[r²SCAN] zinc blende AlN co-doped with 25% Sr and 25% Ge on the cation sites, cell and ions relaxed to zero stress, single Al₂₄Sr₁₂Ge₁₂N₄₈ SQS cell (remark: not checked against measurements): energy relative to the wurtzite phase = 127.0 meV per formula unit
[optB88-vdW//rev-vdW-DF2] Zr(CH₃)Br₃ on Al-terminated ZrAl₃(110) with the ZrAl₃-type (D0₂₃) structure (remark: the same calculation in rev-vdW-DF2 missed its lab check): formation energy ΔEf with respect to solid zirconium and gaseous HBr, CH₄ and H₂ = -6.19 eV